Calculated properties

Within rev-vdW-DF2, the band of the bend of CH bonded to two C and Hf (mixed with the Si-O stretch of OH bonded to Si; the 4th highest in wavenumber of 5 such; 5 modes per cell) at the reacting site after the step O-Hf(C5H5)2Cl* + H2O → O-Hf(C5H5)2(OH)* + HCl (earlier: HfCp2Cl2 binds at O-H and loses Cl as HCl) on α-cristobalite SiO2(101) with 4.9 single silanols per nm² (1.6 nm² cell) (remark: not checked against measurements; the product may have lower forms) is found to have an IR band intensity per simulation cell (electric field along the surface normal) of 32 km/mol.

Within r2SCAN+rVV10, the band of the scissor of CH2 bonded to C and Ru (mixed with the antisymmetric deformation of CH3 bonded to C; 2 modes per cell) at the reacting site after the step Ru(dmbd)(CO)3 → Ru(dmbd)(CO)2* + CO (dmbd = 2,3-dimethylbutadiene) on β-Si3N4(0001) with 6.0 NH2 and 6.0 NH per nm² (1.5 nm² cell) (remark: not checked against measurements; the product may have lower forms) is found to have an IR band intensity per simulation cell (electric field along the surface normal) of 1.4 km/mol.

The band of the bend of SiH bonded to two Cl and Si (the higher in wavenumber of 2 such; one mode per cell) at the reacting site after the step SiHCl3(g) → SiHCl2* + Cl* (at two bonded surface atoms (bare Si and bare Si)) on otherwise H-saturated Si(110) surface (cell covering 1.3 square nanometres) was studied in r2SCAN+rVV10 (remark: not checked against measurements; the product may have lower forms), where its IR band intensity per simulation cell (electric field along the surface normal) equals 0.9 km/mol.

Within PBEsol, the band of the bend of OH bonded to two Al and Ti (mixed with the bend of OH bonded to two Al; the 4th highest in wavenumber of 4 such; one mode per cell) at the reacting site after the step O-SiMe3* + TiCl4 → O-TiCl3* + SiMe3Cl (earlier: SiMe3(NMe2) binds at O-H and loses NMe2 as HNMe2) on hydroxylated α-Al2O3(0001), with 15.3 bridging OH per nm² (1.4 nm² cell) (remark: not checked against measurements; the product may have lower forms; rough, from few k-points) is found to have an absolute IR intensity A per cell (E ∥ surface, both directions summed) of 400 km/mol.

Within r2SCAN+rVV10, the band of the bend of SiH bonded to Cl and two Ir (the higher in wavenumber of 2 such; one mode per cell) at the reacting site before the step SiH2Cl* → SiH2* + Cl* (earlier: SiH2Cl2 dissociates at its bond to Cl) on clean Ir(111) surface (cell covering 1.0 square nanometres) (remark: not checked against measurements; one H had left the Si atom beforehand, which the equation doesn't show) is found to have an IR band intensity per simulation cell (electric field along the surface normal) of 12 km/mol.

The band of the bend of OH bonded to three La (the highest in wavenumber of 4 such; one mode per cell) at the reacting site before the step O-H* + O-HfCl3* → (O)2HfCl2* + HCl (earlier: HfCl4 binds at O-H and loses Cl as HCl) on hexagonal La2O3(0001) hydroxylated to 10.0 OH groups per nm² (cell covering 1.2 square nanometres) was studied in PBEsol (remark: not checked against measurements; one of several forms of this termination), where its IR band intensity per simulation cell (electric field along the surface normal) equals 0.2 km/mol.

Within rev-vdW-DF2, the band of the O-H stretch of hydrogen-bonded OH bonded to Ga and In (one mode per cell) at the reacting site after the step O-H* + TiCl4 → O-TiCl3* + HCl on amorphous InGaZnO4 with a surface OH density of 6.9 nm⁻² (cell covering 1.2 square nanometres) (remark: not checked against measurements; one small patch, and a learned potential made the glass; the product may have lower forms) is found to have an IR band intensity per simulation cell (electric field along the surface normal) of 40 km/mol.

Within r2SCAN+rVV10, the band of the symmetric C-H stretch of CH3 bonded to N (mixed with the C-H stretch of CH2 bonded to C and N; the higher in wavenumber of 2 such; one mode per cell) at the reacting site after the step Ge-H* + Hf(NEtMe)4 → Ge-Hf(NEtMe)3* + HNEtMe on H/Ge(100)-(2×1) at 1 ML coverage (one H on each dimerized Ge) (cell covering 1.3 square nanometres) (remark: not checked against measurements; the product may have lower forms) is found to have an IR band intensity per simulation cell (electric field along the surface normal) of 0.1 km/mol.

Within PBEsol, the band of the bend of NH bonded to three Al (the higher in wavenumber of 2 such; one mode per cell) at the reacting site after the step N-H* + MoO2Cl2 → N-MoO2Cl* + HCl on AlN(10-10) passivated with one NH2 group on every outermost Al and one H atom on every outermost N (cell covering 0.9 square nanometres) (remark: not checked against measurements; the product may have lower forms) is found to have an IR band intensity per simulation cell (electric field along the surface normal) of 1.4 km/mol.

The band of the O-H stretch of hydrogen-bonded OH bonded to two Hf (the higher in wavenumber of 2 such; one mode per cell) at the reacting site before the step O-H* + O-HfCl3* → (O)2HfCl2* + HCl (earlier: HfCl4 binds at O-H and loses Cl as HCl; one surface proton had also moved) on OH-terminated monoclinic HfO2(001) (7.6 bridging OH nm⁻²) (cell covering 1.1 square nanometres) was studied in PBEsol (remark: not checked against measurements), where its IR band intensity per simulation cell (electric field along the surface normal) equals 3.2 km/mol.